First-principles data

Formula & Symmetry & Functional & Band center of the strongest IR absorption [1/cm] & Integrated intensity of the strongest infrared absorption band [km/mol] & Summed IR intensity ΣI_IR [km/mol] & Highest polar LO phonon frequency [1/cm] \\
\hline
BiCdS2Cl & Pnma & DFT-r2SCAN & 109 & 973 & 2143 & 315 \\
hexagonal BaCl2 & P-62m, hexagonal & r²SCAN+rVV10 and r²SCAN & 135 & 104 & 442 & 231 \\
trigonal Al3Ca3SbSi2O14 & P321, trigonal & DFT-r2SCAN & 912 & 2031 & 15414 & 1053 \\
orthorhombic La2LiHO3 & Immm, orthorhombic & DFT-r2SCAN & 180 & 1345 & 7983 & 1365 \\
cubic RhPS & P213, cubic & DFT-r2SCAN & 381 & 410 & 975 & 473 \\
γ-MnS & P63mc, hexagonal & r²SCAN and HSE06 & 285 & 338 & 527 & 350 \\
Ba3Si6O9N4 & P3 & DFT-r2SCAN & 878 & 5093 & 18000 & 1105 \\
monoclinic MoOF3 & Cm, monoclinic & r²SCAN+U+rVV10 and HSE06 & 499 & 564 & 3288 & 960 \\